Crystal; Case; Method; Remark; Infrared intensity I⊥ (per cell, field perpendicular to the surface plane) [km/mol]
clean α-Al2O3(0001) surface; "band of the C-H stretch of CH3 bonded to Si (the higher in wavenumber of 2 such; one mode per cell) at the reacting site after the step SiMe3Cl → SiMe3* + Cl*, 1.4 nm² surface cell"; r²SCAN+rVV10; "not checked against measurements; other bonds also changed, which the equation doesn't show; the product may have lower forms"; 2.3